Simulation summary

RPBE predicts that Ag<sub>2</sub>AuSb in P3m1, No. 156 (remark: doubtful) has a ⟨v<sub>F</sub>⟩ of 10.47 10⁵ m/s.

rev-vdW-DF2 gives cubic O<sub>3</sub>Re (under an applied pressure of 10 GPa) a ⟨v<sub>F</sub>⟩ of 8.637 10⁵ m/s.

AM05 gives CsCl-type OsZr (remark: doubtful) a ⟨v<sub>F</sub>⟩ of 7.248 10⁵ m/s.

PBE+D3(BJ) gives BaSi in Cmcm, No. 63 (keeping the SrSi lattice) a ⟨v<sub>F</sub>⟩ of 2.929 10⁵ m/s.

DFT (PBEsol) predicts that AlCuPt<sub>2</sub> in P4/mmm, No. 123 (remark: doubtful) has a ⟨v<sub>F</sub>⟩ of 5.721 10⁵ m/s.

PBE+D3(BJ) gives AgSn<sub>3</sub> in P-6m2, No. 187 (remark: doubtful) a ⟨v<sub>F</sub>⟩ of 10.01 10⁵ m/s.

PBEsol+SOC predicts that B2 OsTi in Pm-3m, No. 221 (remark: doubtful) has a ⟨v<sub>F</sub>⟩ of 6.402 10⁵ m/s.

DFT (r2SCAN) gives hexagonal close-packed Re (remark: doubtful) a ⟨v<sub>F</sub>⟩ of 5.287 10⁵ m/s.

DFT (r2SCAN) predicts that LaTe in P6<sub>3</sub>/mmc, No. 194 (remark: doubtful) has a ⟨v<sub>F</sub>⟩ of 3.923 10⁵ m/s.

DFT (r2SCAN) gives L12 TiPd3 in Pm-3m a ⟨v<sub>F</sub>⟩ of 2.691 10⁵ m/s, an unscreened plasma energy averaged over polarisation directions of 2.689 eV and a ⟨ρλ⟩ (orientational average) of 30.78 10⁻¹⁶ Ω m².

DFT (r2SCAN) predicts that CaCuSe2 in P4/mmm has a ⟨v<sub>F</sub>⟩ of 7.493 10⁵ m/s.

DFT-LDA gives WRu2Al in Fm-3m a ⟨v<sub>F</sub>⟩ of 2.500 10⁵ m/s, a modulus of rigidity (Hill average) of 64.85 GPa, a modulus of elasticity (Hill average) of 181.2 GPa, an elastic modulus C<sub>11</sub> of 322.1 GPa, an elastic modulus C<sub>12</sub> of 278.1 GPa and an elastic modulus C<sub>44</sub> of 128.7 GPa.

DFT (PBEsol) gives L12 Al<sub>3</sub>Sc in Pm-3m, No. 221 (remark: doubtful) a ⟨v<sub>F</sub>⟩ of 7.516 10⁵ m/s.

DFT (r2SCAN) gives beta-brass (CuZn) in Pm-3m, No. 221 (under an applied pressure of 12 GPa) a ⟨v<sub>F</sub>⟩ of 14.19 10⁵ m/s, an unscreened plasma energy averaged over polarisation directions of 10.13 eV and a ⟨ρλ⟩ (orientational average) of 6.846 10⁻¹⁶ Ω m².

r2SCAN+rVV10 gives Cu<sub>2</sub>MoTi in P-6m2, No. 187 (remark: doubtful) a ⟨v<sub>F</sub>⟩ of 3.106 10⁵ m/s.

DFT (PBEsol) gives hcp Zn in P6<sub>3</sub>/mmc, No. 194 (remark: doubtful) a ⟨v<sub>F</sub>⟩ of 13.55 10⁵ m/s.